Computed values

AlCaF6 [Fm-3m], +1.5% uniaxial strain along [111], other dimensions held by PET-MAD-S 1.6 (machine-learned potential) → lowest optical-branch frequency at the BZ center (negative for an imaginary mode) -26.46 cm-1
Mn2MgO8 [P-3m1] by optB88-vdW (remark: without LO-TO splitting) → highest Γ-point phonon frequency 998 cm-1
RuMoVTiN2 [C2] by PET-MAD-S 1.6 (machine-learned potential) → V/N 11.3 A^3/atom
SnPb2S3 [Immm], +1.5% biaxial strain in the (010) plane by DFT (PBEsol) → computed electronic band gap 0.00 eV
SnGaZn4Y6 [C2/m] by r2SCAN meta-GGA → V/N 23.3 A^3/atom
AlZr5 [Cmmm] by r2SCAN-L → DOS within ~0.2 eV of E_F 1.099 states/eV per atom
ordered MgS0.2Te0.8 [I-4m2] by rMGGAC → computed smallest valence-to-conduction band gap at the same k-point 3.403 eV
ZnGaNi2 [P63/mmc] by DFT (PBEsol) → V/N 12.6 A^3/atom
In6Ir [P4/mmm], at 4 GPa by HSE06 hybrid DFT → V/N 22.7 A^3/atom
RhIrBaO6 [P312], +1% uniaxial strain along [0001] by HISS+SOC → E_strain 0.418 meV atom⁻¹, uniaxial normal stress (compression negative) 0.925 GPa
Al2WO6 [P-31m], at 7.5 GPa by PET-MAD-S 1.6 (machine-learned potential) → Tr(κ_L)/3 at room temperature 28.59 W/m·K, basal-plane (⊥ c) lattice thermal conductivity at room temperature 27.46 W/m·K, κ_L,c(300 K) 30.84 W/m·K, lattice thermal conductivity (κ_xx + κ_yy + κ_zz)/3 at room temperature with one isotope per element 28.95 W/m·K
ordered Sn0.25Ge0.75Te [P3m1] by DFT-LDA (remark: doubtful: it includes the strain energy of another functional's geometry) → energy relative to the composition-weighted average of GeTe and SnTe in their P3m1 forms 5.962 meV atom⁻¹